DFT results

- Li<sub>2</sub>AgVS<sub>3</sub>Se [#8]: HSEsol (remark: doubtful: it includes the strain energy of another functional's geometry) energy of mixing from Ag3VS3Se and Li3VS3Se in the R3m structure -13.16 meV/atom